DFT results

PBEsol run on tetragonal SrNi₄Sn₂ in I4/mcm finished: bulk modulus B0 = 116 GPa
r²SCAN+rVV10 run on orthorhombic NaTl₃S₂ in Pmc2₁ finished: bulk modulus B0 = 22 GPa
r²SCAN+U run on monoclinic GaZr₇Mo₈O₃₂ in C2 finished: bulk modulus B0 = 245 GPa
r²SCAN+rVV10 run on orthorhombic Cs₂O₂ in Immm finished: bulk modulus B0 = 29 GPa
r²SCAN run on CuGeAsSe in Pmn21 finished: bulk modulus B0 = 70 GPa
r²SCAN run on cubic PtGe₃₂Si₃₁ in P4̄3m finished: bulk modulus B0 = 82 GPa
r²SCAN run on orthorhombic Cd₂BeO₃ in Cmc2₁ finished: bulk modulus B0 = 138 GPa
r²SCAN run on CuAl3P2Se2 in P-4m2 finished: bulk modulus B0 = 81 GPa
r²SCAN+rVV10 run on SrAuIn in Pnma finished: bulk modulus B0 = 59 GPa
r²SCAN run on Li2SrRh in Pmmn finished: bulk modulus B0 = 36 GPa
r²SCAN run on KCa26O27 in Fm-3m finished: bulk modulus B0 = 113 GPa
r²SCAN+U run on BiNi2ScO6 in R3 finished: bulk modulus B0 = 171 GPa
r²SCAN+D4 run on tetradymite (Bi₁₄Te₁₃S₈) in R3̄ finished: bulk modulus B0 = 27 GPa
r²SCAN run on tetragonal BiScO₄ in I4₁md finished: bulk modulus B0 = 162 GPa
r²SCAN run on CaLaCoNbO6 in Pc finished: bulk modulus B0 = 159 GPa
r²SCAN run on Heusler ScAg₂In finished: bulk modulus B0 = 96 GPa